DFT results

a free-standing (010) slab of monoclinic (P21/c) HfO2 with 6 cation layers (pristine surfaces, ε_biaxial = -3%) was studied in r2SCAN+rVV10 (remark: not checked against measurements), where its effective CN in cation plane 1, numbered from the surface inward and averaged over both faces equals 5.2, its effective CN in cation plane 2, numbered from the surface inward and averaged over both faces equals 6.4 and its effective CN in cation plane 3, numbered from the surface inward and averaged over both faces equals 6.6.
Within r2SCAN+rVV10, B4 Ga0.75Sc0.25N with 2.08% cation deficiency and 2.08% nitrogen deficiency in the form of charge-compensating vacancies (zero pressure, single Ga35Sc12N47 SQS realization, uniform (no nucleation or domain walls) switching through the layered hexagonal structure) (remark: not checked against measurements) is found to have a polarization switching barrier of 246.7 meV per formula unit and an energy difference between the reversed and initial states at fixed dopant positions of 7.0 meV per formula unit.
gaseous Ir(MeCp) (name: (methylcyclopentadienyl)iridium) was studied in binary-encounter-Bethe (BEB) theory on Hartree-Fock orbitals with an ωB97M-V threshold (remark: not checked against measurements; Hartree-Fock's electronic state may differ from DFT's), where its total cross section for ionization by electron impact at 8 eV equals 0.466 Å², its total cross section for ionization by electron impact at 10 eV equals 1.28 Å², its total cross section for ionization by electron impact at 12 eV equals 2.60 Å², its total cross section for ionization by electron impact at 15 eV equals 4.74 Å², its total cross section for ionization by electron impact at 20 eV equals 8.79 Å² and its total cross section for ionization by electron impact at 30 eV equals 14.6 Å².
Within HISS, V_O near the SiO2/4H-SiC interface, polar (0001) and (000-1) faces (1.7 Å into the amorphous SiO2 from interface 2, the C face, (000-1), of 4H-SiC against SiO2, at a site bonded to 2 Si, Fermi level at the VBM of 4H-SiC, against O2 molecules) (remark: one site in one model; not checked against measurements) is found to have a ΔE_f, charge state +2 of 4.08 eV, a ΔE_f, charge state +1 of 5.12 eV, a ΔE_f, charge state 0 of 6.31 eV, a ΔE_f, charge state -1 of 8.99 eV and a ΔE_f, charge state -2 of 12.87 eV.
Within DD-r2SCAN, an indium–oxygen divacancy in monoclinic GaInO4Zn in P2/m, monoclinic (ordered cation sublattice, sites In(6 O, d̄ = 2.19 Å) and O(3 In + 1 Zn, d̄ = 2.12 Å), M = 2 μB at q = +1 and 1 μB at q = 0) (remark: one charge is never the lowest (negative U)) is found to have a trap level E_t − E_v (+/0) of 1.09 eV and a donor ionization energy (+/0) of 2.99 eV.
Ir-for-Ru substitution in amorphous Ru37Ta37N26 (site average) was studied in PBEsol on r2SCAN geometries (remark: not checked against measurements; a learned potential made the glass; only 2 sites gave a value), where its E_sub with μ_Ir and μ_Ru set to the bulk elements equals -0.39 eV.
Magnesium replacing ruthenium in cubic AlRu in Pm-3m, cubic was studied in RPBE + defect scattering theory (remark: not checked against measurements), where its dilute-limit defect resistivity per at.% equals 6.88 μΩ cm per at.%.
a free-standing (011) slab of monoclinic (P21/c) Hf0.5Zr0.5O2 with 8 cation layers (ordering: alternating Hf/Zr planes, cell: 1×2, adsorbates: none) was studied in LDA on r2SCAN+rVV10 geometries (remark: not checked against measurements), where its surface energy (mean of both faces) equals 1.8 J/m^2, its relative energy ΔE referenced to monoclinic P21/c bulk equals 515.4 meV per cation and its magnitude of the vacuum potential step across the slab equals 0.00 eV.
Within PBEsol on rescaled r2SCAN geometries (VASP), Al on Ge's site at the intrinsic stacking fault on (111) in Ge in Fd-3m (charge 0, with its carrier, as in a heavily doped crystal, relative to its site in the bulk) (remark: not checked against measurements) is found to have a site energy at 0.4 Å from the fault center (hexagonal stacking) of -0.046 eV and a site energy at 2.9 Å from the fault center (hexagonal stacking) of -0.038 eV.
Within hybrid DFT (HSE06), MoAl12 in Im-3 (r2SCAN structure) is found to have a mean Fermi velocity v_F of 7.01 ×10⁵ m/s.
An F atom (in C4F3; bonded to C; one of 3 alike) of reacted hexafluorobutadiene (split into C4F3 (on Si and Ti) and 3 × F (on Ti)) on TiSi2(001) (Strukturbericht C54, clean surface) (0.64 nm⁻² coverage) was studied in r2SCAN+rVV10 (remark: the thin slab distorts; the surface is metastable, as it has a lower form; other products may be lower), where its bonded F–C distance equals 1.34 Å and its vertical position with respect to the top non-H surface atom prior to adsorption equals 2.8 Å.
an isolated pair of neutral Cl and Zr atoms (lowest electronic state found, classical scattering by the repulsive part of the potential, by centre-of-mass energy) was studied in scalar-relativistic LDA (remark: not checked against measurements), where its σ_MT(E = 100 eV) equals 3.99 Å², its σ_MT(E = 300 eV) equals 2.42 Å², its σ_MT(E = 1000 eV) equals 1.19 Å² and its σ_MT(E = 3000 eV) equals 0.572 Å².
Within binary-encounter-Bethe (BEB) theory on Hartree-Fock orbitals with an ωB97M-V threshold, gaseous Ag(C2H4) (name: (ethylene)silver) (remark: not checked against measurements; Hartree-Fock's electronic state may differ from DFT's) is found to have a maximum total ionisation cross section by electron impact of 10.6 Å² and an electron energy E_max at peak ionization cross section of 71 eV.
Within B3LYP-D4/C-PCM, the first transition state in the aqueous cleavage of the Ge-N bond of Ge(OH)3-NHGe(OH)3 (a cluster model of the oxidised surface of a nitride of Ge) by H2O2 (keeping its O-O bond) (3 further explicit waters, etchant at 1 mol/L, associative path; at this point: Ge-O forms and H transfer) is found to have a Ge–N_LG distance (LG: leaving group) of 1.840 Å, an imaginary frequency (absolute value) of 506 1/cm, a length of the partially formed Ge-O bond of 2.097 Å and a forming bond–leaving group bond angle of 89 °.
Within DFT (r2SCAN), the 12 O atoms (those within 4 Å of the defect) at interstitial H (charge -1; as H on metal; nearest metals In at 2.0 Å, In at 2.0 Å, In at 2.3 Å, Zn at 3.0 Å and Zn at 3.0 Å) in amorphous In-Ga-Zn-O (In:Ga:Zn = 4:2:3) (remark: not checked against measurements; a learned potential made the glass; usually not the lowest form at this charge; includes a lasting rearrangement of the glass; without the cell's charged background, about 0.2 eV higher per unit of positive charge) is found to have an average defect-induced change in the initial-state O 1s binding energy of the same atoms of -0.16 eV.
The reaction O-H* + Ru(dmpd)2 → O-Ru(dmpd)* + Hdmpd (Ru(dmpd)2 = bis(2,4-dimethylpentadienyl)ruthenium) at a full inhibitor layer of bis(dimethylamino)dimethylsilane (bound by SiMe2(NMe2)2 + H* → SiC4H12N* + C2H7N; 2.1 per nm²) on amorphous SiO2 with 4.1 OH per nm² (1.45 nm² cell) was studied in HSE06-D3(BJ)//r2SCAN+rVV10 (remark: not checked against measurements; from a constrained structure, not a true saddle; one patch of a glass that a learned potential made; the slab has a lower form), where its TS energy relative to separated reactants equals 1.11 eV, its ΔE‡ (from the adsorbed state) equals 2.03 eV and its ΔE‡ shift of the TS level by the inhibitor (inhibited − uninhibited, best site on each) equals 0.93 eV.
Within r2SCAN-D4//PBE0-D3(BJ), the gas-phase reaction Zn(C2H5)(acac) → ZnH(acac) + C2H4 (acac: acetylacetonate) (remark: the same calculation in ωB97M-V missed its lab check on main-group barriers) is found to have a transition-state enthalpy relative to reactants at 298 K, one step of 182.1 kJ/mol.
Within ωB97M-V//r2SCAN+rVV10, the reaction Mo(MeCp)(CO)2(NO) → Mo(MeCp)(CO)(NO)* + CO (Mo(MeCp)(CO)2(NO) = dicarbonyl(methylcyclopentadienyl)(nitrosyl)molybdenum) at a full inhibitor layer of acetylacetone (enol) (bound by Hacac + OH* → C5H7O2* + H2O; 3.6 per nm²), less one molecule per cell, on amorphous Al2O3 with 7.2 OH per nm² (1.11 nm² cell) (remark: not checked against measurements; one patch of a glass that a learned potential made; the slab has a lower form) is found to have a TS energy relative to separated reactants of 1.07 eV, a ΔE‡ (from the adsorbed state) of 1.81 eV, a ΔE‡ shift of the TS level by the inhibitor (inhibited − uninhibited, best site on each) of 1.26 eV, a ΔE_rxn (separated reactants → adsorbed products) of 0.62 eV and an energy of the separated products relative to the separated reactants of 0.77 eV.
Within r2SCAN + a Boltzmann size-effect model, cubic AuGaLi2 in F-43m, cubic (monocrystalline with (111) top facet, current flow along [10-1], zero surface specularity) (remark: not checked against measurements; its bulk resistivity comes from a calculation that missed its lab check) is found to have a 295 K resistivity of a square nanowire, 5 nm × 5 nm cross-section of 26.6 μΩ·cm, a 295 K resistivity of a square nanowire, 10 nm × 10 nm cross-section of 17.3 μΩ·cm and a 295 K resistivity of a square nanowire, 20 nm × 20 nm cross-section of 12.7 μΩ·cm.
gaseous SbOBr3⁺ (doublet, cation of: tribromooxoantimony) was studied in ωB97X-D3(BJ), where its Sb–O separation equals 1.929 Å, its distance from central Sb to ligand Br equals 2.369 Å, its Br-Sb-Br bond angle (min.) equals 111 °, its widest angle at antimony between two Sb–Br bonds equals 113 °, its min ∠Br-Sb-O equals 102 ° and its largest Br–Sb–O bond angle equals 109 °.
Within DFT (r2SCAN), interstitial H in amorphous In-Zn oxide (In:Zn = 1:3) (charge -1, with H bonded to Zn at 1.65 Å, Zn at 1.77 Å, and 2.38 Å from the nearest O) (remark: a learned potential made the glass; this method's wavenumbers just missed their lab check) is found to have a harmonic ν_max of H of 1622 1/cm and a Bader atomic charge of H of -0.44 e.
an excess Ru atom in non-crystalline Si4O5N2 (total charge -1, E_F halfway between the band edges, sample mean over cells with the metal at each cell's lowest-energy site) was studied in DFT (r2SCAN) (remark: not checked against measurements; a learned potential made the glass), where its heat of solution relative to bulk Ru equals 3.40 eV and its solution energy relative to a free Ru atom equals -2.87 eV.
Within ωB97M-V//r2SCAN+rVV10, the etch reaction MgCl2(s) + 2 pyridine(g) → MgCl2(py)2(g) (py = pyridine) of solid MgCl2 in R-3m (remark: only r2SCAN+rVV10 has a lab check's verdict) is found to have a ΔE_rxn per atom removed (overall reaction) of 0.02 eV.
the gas-phase reaction TiCp(OtBu)3 → TiCp(OH)(OtBu)2 + Me2C=CH2 was studied in PBE0-D3(BJ) (remark: not checked against measurements), where its H_TS − H_reactants at 298 K, single step equals 225.7 kJ/mol and its one-step activation entropy at 298 K and 1 bar equals 8 J/(mol K).
Ga on Hf's site near the interface of amorphous HfO2 on amorphous InGaZn4O7 (0.7 Å into the amorphous HfO2 from interface 1, at a site bonded to 5 O) was studied in TASK (remark: one site in one model; shallow levels aren't counted), where its preferred charge state for a Fermi level at the valence band top of amorphous InGaZn4O7 equals 1 e and its q at E_F = E_CBM of amorphous InGaZn4O7 equals -1 e.
Within transition-state theory on r2SCAN+rVV10, aniline adsorbed on Si3N4 (amorphous, 4.3 F and 4.3 NH per nm² of surface) (1.16 nm² periodic slab model) (remark: not checked against measurements; one patch of a glass that a learned potential made; the slab has a lower form) is found to have an Arrhenius E_des for intact molecular desorption at 250 °C of 0.78 eV, a log₁₀ of the Arrhenius prefactor for desorption of the intact molecule, in s⁻¹, at 250 °C of 18.4, a decadic logarithm of the molecular desorption rate constant in s⁻¹ at 150 °C of 9.0, a decadic logarithm of the molecular desorption rate constant in s⁻¹ at 250 °C of 10.8, a decadic logarithm of the molecular desorption rate constant in s⁻¹ at 350 °C of 12.0 and a decadic logarithm of the molecular desorption rate constant in s⁻¹ at 450 °C of 12.9.
an As vacancy near the interface of Al2O3 on cation-terminated In0.5Ga0.5As(001) (4.8 Å into the In0.5Ga0.5As from interface 2, the lower cation-terminated (001) face of In0.5Ga0.5As against Al2O3, at a site bonded to 2 Ga + 2 In) was studied in TASK (remark: one site in one model; one charge is only metastable; the same calculation in HSE06 missed its lab check), where its Fermi level position above the In0.5Ga0.5As VBM where the stable charge state changes between +3 and +2 equals -0.21 eV, its Fermi level position above the In0.5Ga0.5As VBM where the stable charge state changes between +3 and +1 equals -0.54 eV and its Fermi level position above the In0.5Ga0.5As VBM where the stable charge state changes between +2 and +1 equals -0.87 eV.
the ligand-exchange pathway from NbF5 + Zn(C2H5)2 to Nb(C2H5)F4 + Zn(C2H5)F in the gas phase was studied in CCSD(T)//ωB97X-D3(BJ) (remark: not checked against measurements), where its H(products) − H(reactants) at 298 K equals 35.0 kJ/mol.
Within LAK on r2SCAN geometries, SnO2 (P42/mnm) doped on the Sn site at an atomic ratio W/(W+Sn) of 6.25% (1.7×10²¹ cm⁻³) (periodic dopants in charge state q = 0, undoped lattice parameters from r2SCAN, w/o SOC) (remark: not checked against measurements; dopant states pin the Fermi level, so the carrier count is an estimate) is found to have a W share of the CB edge of 2.9 % and a CBM spin splitting (minority − majority) of 0.004 eV.
the reaction RuCl4* + Si* → RuCl3* + SiCl* on Ru/Si-terminated CsCl-type RuSi(110) was studied in r2SCAN+rVV10//rev-vdW-DF2 (remark: the same calculation in rev-vdW-DF2 missed its lab check; the barrier may be too low, as DFT didn't follow the whole path), where its transition-state energy relative to the separately adsorbed reactants equals 0.46 eV.
The reaction O-H* + MoO2Br2 → O-MoO2Br* + HBr on OH-covered Cu2O(100) (5.6 bridging OH per nm²), a model for native Cu oxide (10 Pa gas pressure, 1.43 nm² cell) was studied in transition-state theory on HSE06-D3(BJ)//r2SCAN+rVV10 (remark: not checked against measurements), where its Arrhenius activation energy for product desorption into the gas phase at 250 °C equals 0.45 eV and its common logarithm of k_des in s⁻¹ for the volatile product at 250 °C equals 10.6.
the gas-phase dissociation SeH(SiH3)⁺ → Se(SiH3) + H⁺ was studied in ωB97M-V//ωB97X-D3(BJ) (remark: not checked against measurements), where its 0 K dissociation energy equals 7.56 eV.